Simulation summary

[MACE-MPA-0 (machine-learned potential)] Al2GaAs3 [P3m1], (11-20) surface plane, film thickness 4.0 Å: γ_surf = 0.60 J/m²
[SCAN] LiBeAs [P4/nmm], (100) surface, 11.2 Å film (remark: doubtful: it includes the strain energy of another functional's geometry): γ_surf = 0.66 J/m²
[LDA] In2Ga2AlP5 [Imm2], (010) surface plane, film thickness 4.0 Å (remark: doubtful: it includes the strain energy of another functional's geometry): γ_surf = 0.74 J/m²
[PET-MAD-S 1.6 (machine-learned potential)] hcp Mg [P6_3/mmc], (0001) surface plane, film thickness 5.2 Å: γ_surf = 0.64 J/m²; vs experiment: Mg (P63/mmc): mean surface energy 0.79 J/m²
[LDA] SnGeSeTe [R3m], (11-20) surface plane, film thickness 8.3 Å: γ_surf = 0.39 J/m²
[PET-MAD-S 1.6 (machine-learned potential)] TiPtSi2 [Pmn2_1], (100) surface plane, film thickness 3.6 Å: γ_surf = 1.41 J/m²
[r²SCAN] GeSnSSe [R3m], (11-20) surface plane, film thickness 8.0 Å: γ_surf = 0.20 J/m²
[GGA-PBEsol] SnGe [P63/mmc], (10-10) surface, 13.3 Å film: γ_surf = 0.39 J/m²
[GGA-PBEsol] BaSrZrTiO6 [I-4], (100) surface, 11.4 Å film: γ_surf = 1.10 J/m²
[r²SCAN] LaRh2B2C [I4/mmm], (100) surface plane, film thickness 3.9 Å (remark: doubtful: it includes the strain energy of another functional's geometry): γ_surf = 1.85 J/m²
[GGA-PBE] Ta2NbC3 [P-3m1], (10-10) surface plane, film thickness 13.7 Å: γ_surf = 3.24 J/m²
[GGA-PBEsol] Pt2GeSi [Pmn2_1], (100) surface plane, film thickness 3.6 Å: γ_surf = 1.15 J/m²